At the TASK level, CeNiPb (P6₃/mmc) (remark: doubtful: so small a gap may close between the k-points) shows an onset of strong absorption (10 per μm) of 0.277 eV, a reflectance at 589 nm of 48.78 %, a refractive index at 589 nm of 2.960, an extinction coefficient at 589 nm of 2.727, a refractive index at 193 nm of 1.684 and an extinction coefficient at 193 nm of 2.566.

At the hybrid DFT (HSE06) level, MgAg2F8 (I422) shows an onset of strong absorption (10 per μm) of 3.774 eV, a refractive index at 589 nm of 1.757, a refractive index at 193 nm of 1.131 and an extinction coefficient at 193 nm of 1.302.

According to DFT (r2SCAN), Ga2AlN2P (Imm2) (+0.5% biaxial strain in the (010) plane) has an onset of strong absorption (10 per μm) of 3.334 eV, a reflectance at 589 nm of 23.14 %, a refractive index at 589 nm of 2.852, an extinction coefficient at 589 nm of 0.064, a refractive index at 193 nm of 2.673 and an extinction coefficient at 193 nm of 1.862.

At the DFT (r2SCAN) level, CaZrNb2O8 (I-4m2) (+3% shear strain between [110] and [001]) shows an onset of strong absorption (10 per μm) of 4.724 eV, a reflectance at 589 nm of 13.54 %, a refractive index at 589 nm of 2.164, an extinction coefficient at 589 nm of 0.000, a refractive index at 193 nm of 2.513 and an extinction coefficient at 193 nm of 1.076.

At the DFT-PBEsol level, LiCu₃ZrTe₄ (P4̄3m) (+1.2% shear strain between [001] and [110]) shows an onset of strong absorption (10 per μm) of 1.979 eV, a reflectance at 589 nm of 40.13 %, a refractive index at 589 nm of 4.292, an extinction coefficient at 589 nm of 0.820, a refractive index at 193 nm of 2.077 and an extinction coefficient at 193 nm of 2.039.

According to DFT (r2SCAN), In₄AlP₄Sb (Imm2) (-1.5% biaxial strain in the (001) plane) has an onset of strong absorption (10 per μm) of 2.404 eV, a reflectance at 589 nm of 32.04 %, a refractive index at 589 nm of 3.582, a refractive index at 193 nm of 1.242 and an extinction coefficient at 193 nm of 2.498.

At the LAK level, calcite-type GaBO₃ shows an onset of strong absorption (10 per μm) of 7.164 eV, a reflectance at 589 nm of 8.164 %, a refractive index at 589 nm of 1.800, an extinction coefficient at 589 nm of 0.000, a refractive index at 193 nm of 2.090 and an extinction coefficient at 193 nm of 0.077.

According to DFT-PBEsol, Sn₂BiGaSe₂S₃ (Cm) (on the lattice of Sn2BiSbSe2S3) has an onset of strong absorption (10 per μm) of 1.507 eV, a reflectance at 589 nm of 49.81 %, a refractive index at 589 nm of 4.530, an extinction coefficient at 589 nm of 2.349, a refractive index at 193 nm of 1.294 and an extinction coefficient at 193 nm of 1.891.

According to DFT (r2SCAN), YScGa₂N₄ (I4̄m2) has an onset of strong absorption (10 per μm) of 3.062 eV, a reflectance at 589 nm of 26.45 %, a refractive index at 589 nm of 3.118, an extinction coefficient at 589 nm of 0.000, a refractive index at 193 nm of 2.521 and an extinction coefficient at 193 nm of 2.003.

According to hybrid DFT (HSE06), Y₅AgSe₈ (I4̄) (+2.25% shear strain between [001] and [100]) has an onset of strong absorption (10 per μm) of 2.978 eV, a reflectance at 589 nm of 26.78 %, a refractive index at 589 nm of 3.145, an extinction coefficient at 589 nm of 0.000, a refractive index at 193 nm of 1.954 and an extinction coefficient at 193 nm of 1.998.

According to DFT (r2SCAN), wolframite InTaO₄ (+2% biaxial strain in the (010) plane, other dimensions held) has an onset of strong absorption (10 per μm) of 4.438 eV, a reflectance at 589 nm of 14.22 %, a refractive index at 589 nm of 2.211, an extinction coefficient at 589 nm of 0.000, a refractive index at 193 nm of 2.073 and an extinction coefficient at 193 nm of 1.470.

At the DFT-PBEsol level, wurtzite-stannite Ag₂HgGeS₄ shows an onset of strong absorption (10 per μm) of 1.940 eV, a reflectance at 589 nm of 28.28 %, a refractive index at 589 nm of 3.173, an extinction coefficient at 589 nm of 0.531, a refractive index at 193 nm of 2.192 and an extinction coefficient at 193 nm of 1.689.

According to DFT (r2SCAN), ordered ZnSe₀.₅S₀.₅ (Pmc2₁) has an onset of strong absorption (10 per μm) of 3.834 eV, a reflectance at 589 nm of 20.12 %, a refractive index at 589 nm of 2.627, an extinction coefficient at 589 nm of 0.001, a refractive index at 193 nm of 2.438 and an extinction coefficient at 193 nm of 1.766.

According to rev-vdW-DF2, SeO2 (P42/mbc) has an onset of strong absorption (10 per μm) of 3.759 eV, a reflectance at 589 nm of 16.22 %, a refractive index at 589 nm of 2.348, an extinction coefficient at 589 nm of 0.000, a refractive index at 193 nm of 1.539 and an extinction coefficient at 193 nm of 1.427. In the lab, it shows a refractive index of 1.76 (at 589 nm).

According to DD-RSH-CAM, InO (P4₁2₁2) has an onset of strong absorption (10 per μm) of 4.471 eV, a reflectance at 589 nm of 10.59 %, a refractive index at 589 nm of 1.965, an extinction coefficient at 589 nm of 0.000, a refractive index at 193 nm of 1.771 and an extinction coefficient at 193 nm of 0.983.

According to DFT-PBEsol, ScAlTa₂O₈ (P2) (on the lattice of LuAlTa2O8) has an onset of strong absorption (10 per μm) of 4.149 eV, a reflectance at 589 nm of 16.77 %, a refractive index at 589 nm of 2.387, an extinction coefficient at 589 nm of 0.000, a refractive index at 193 nm of 1.804 and an extinction coefficient at 193 nm of 1.303.

According to hybrid DFT (HSE06), Mg₂HgMnTe₄ (P3m1) (remark: not the ground state) has an onset of strong absorption (10 per μm) of 3.136 eV, a reflectance at 589 nm of 20.56 %, a refractive index at 589 nm of 2.626, an extinction coefficient at 589 nm of 0.271, a refractive index at 193 nm of 2.051 and an extinction coefficient at 193 nm of 2.124.

At the hybrid DFT (HSE06) level, Yb₄As₂O (I4/mmm) shows an onset of strong absorption (10 per μm) of 2.760 eV, a reflectance at 589 nm of 25.64 %, a refractive index at 589 nm of 3.049, an extinction coefficient at 589 nm of 0.075, a refractive index at 193 nm of 1.724 and an extinction coefficient at 193 nm of 1.858.

At the DFT-PBEsol level, LiICl₂ (P6₃/mmc) (at 2 GPa) shows an onset of strong absorption (10 per μm) of 3.180 eV, a reflectance at 589 nm of 17.93 %, a refractive index at 589 nm of 2.465, an extinction coefficient at 589 nm of 0.085, a refractive index at 193 nm of 1.649 and an extinction coefficient at 193 nm of 0.308.

At the sX-LDA level, CuBSSe (Cc) (+0.8% biaxial strain in the (100) plane) shows an onset of strong absorption (10 per μm) of 3.584 eV, a reflectance at 589 nm of 24.24 %, a refractive index at 589 nm of 2.939, an extinction coefficient at 589 nm of 0.000, a refractive index at 193 nm of 2.196 and an extinction coefficient at 193 nm of 1.279.

At the Hartree-Fock level, Li₂CuSbS₄ (Pc) (-2% biaxial strain in the (001) plane) shows an onset of strong absorption (10 per μm) of 9.022 eV, a reflectance at 589 nm of 8.733 %, a refractive index at 589 nm of 1.839, an extinction coefficient at 589 nm of 0.000, a refractive index at 193 nm of 2.019 and an extinction coefficient at 193 nm of 0.000.

At the DFT-PBEsol level, LaAlHfO₅ (C2/c) shows an onset of strong absorption (10 per μm) of 4.892 eV, a reflectance at 589 nm of 13.13 %, a refractive index at 589 nm of 2.137, an extinction coefficient at 589 nm of 0.000, a refractive index at 193 nm of 2.501 and an extinction coefficient at 193 nm of 0.851.

According to DFT (r2SCAN), ScGeNO₂ (Imma) has an onset of strong absorption (10 per μm) of 3.182 eV, a reflectance at 589 nm of 20.41 %, a refractive index at 589 nm of 2.647, an extinction coefficient at 589 nm of 0.048, a refractive index at 193 nm of 2.332 and an extinction coefficient at 193 nm of 1.278.

According to TPSS, PbZrSe₃ (Pm3̄m) has an onset of strong absorption (10 per μm) of 1.068 eV, a reflectance at 589 nm of 49.69 %, a refractive index at 589 nm of 3.402, an extinction coefficient at 589 nm of 2.769, a refractive index at 193 nm of 1.250 and an extinction coefficient at 193 nm of 1.470.